First-principles data

Crystal	Case	Functional	Remark	Partial charge of the reacting Ru atom at the transition state from Bader analysis [e]	Partial charge of the reacting C atom at the transition state from Bader analysis [e]	Partial charge of the reacting H atom at the transition state from Bader analysis [e]
bare (0001) face of ruthenium	reaction Hf(MeCp)2Me(OMe) → C14H19HfO* + H* (by C-H scission; Hf(MeCp)2Me(OMe) = methoxo(methyl)bis(methylcyclopentadienyl)hafnium) at a full inhibitor layer of butanal (bound by butanal → C4H7O* + ½ H2; 3.8 per nm²), A = 1.57 nm² per cell	r2SCAN+rVV10	the inhibitors move aside, over an unknown barrier	0.12	-0.13	-0.14